Computed values

1. Mg3CdSn2O8 (C2/m): HSE06 calculated width of the largest electronic gap close to EF 3.040 eV, calculated energy gap between occupied and unoccupied states 3.040 eV
2. Th2NAsO (P2/m, monoclinic): PBEsol (remark: doubtful) mean electronic dielectric constant ε∞ 10.12, static refractive index n(0) averaged over directions 3.180
3. Pt9InSn2 (P4/mmm, tetragonal), Ir on the Pt site (site 3 of 4), 1 out of 36: r2SCAN a-axis lattice constant 4.016 Å, c lattice constant 12.07 Å, avg. dopant–NN distance (12 neighbors) 2.827 Å, relative change in volume per atom -0.174 %
4. YCu3Ga2 (Cmmm): HSE06 DOS within ~0.4 eV of EF 0.307 states/eV per atom
5. SrZnBiF (P4/nmm, tetragonal), Se on the Bi site, 1 out of 8: r2SCAN a-axis lattice constant 4.405 Å, c lattice constant 9.271 Å, avg. dopant–NN distance (4 neighbors) 2.690 Å, relative change in volume per atom -1.241 %
6. NiAs-type TiSe (P63/mmc), Ni substituting for Ti, 1 in 18: PET-OMat-S (machine-learned potential) energy of substitution 1.55 eV
7. In3SnBi (P21/m): HSE06 calculated VBM–CBM gap 0.00 eV
8. BaLaAl2Ge2 (P-3m1, trigonal), neutral vacancy on the La sublattice, periodic cell with 54 atoms: HISS DOS within ~0.4 eV of EF 0.370 states/eV per atom
9. YPt3P(100) (I4mm, tetragonal), film thickness 4.0 Å: PBEsol surface energy 1.57 J/m2
10. BaMg4In8 (C2/m, monoclinic): AM05 DOS within ~0.4 eV of EF 0.407 states/eV per atom
11. silver astatide (AgAt) (F-43m, cubic): rSCAN calculated width of the largest electronic gap close to EF 0.849 eV, calculated energy gap between occupied and unoccupied states 0.849 eV
12. YAu4(100) (C2/m, monoclinic), film thickness 10.0 Å: HSE06 DOS within ~0.2 eV of EF 0.329 states/eV per atom